Calculated properties

hexagonal Sc2Co3In (P63/mmc, #194) was studied in GGA-PBEsol, where its formation energy per atom equals -0.28 eV atom⁻¹.

Within HSE, BaMgS2 (Pmmn) is found to have a formation energy per atom of -1.91 eV atom⁻¹.

tetragonal Ti3Pt4Bi4 (I-42m, #121) was studied in GGA-PBEsol, where its formation energy per atom equals -0.50 eV atom⁻¹.

Within r²SCAN, tetragonal EuNi4Sb2 (I4/mcm, #140) is found to have a formation energy per atom of -0.40 eV atom⁻¹.